Simulation summary

Compound; Symmetry; System; Functional; Remark; Result
Pt10CoNi; P2/m; -; EAM (force field); "not the ground state; without LO-TO splitting"; maximum zone-center phonon frequency (no LO-TO splitting) 200 1/cm
LaAg2BiO2Se2; P4mm; -; r2SCAN; -; "length of lattice vector a 4.066 Å; unit-cell edge length c 9.489 Å; ρ 7.977 g/cm³; mean nearest-neighbour distance 2.555 Å"
V2Mn4GeSi; P4/mmm; ordering with P4/mmm symmetry, 100% of pairs unlike; r2SCAN+rVV10; doubtful; magnetic moment 0.25 μB/atom
TiPt2S3Se3; P3m1; -; SevenNet-l3i5 (machine-learned potential); doubtful: it includes the strain energy of another functional's geometry; formation enthalpy -0.62 eV per atom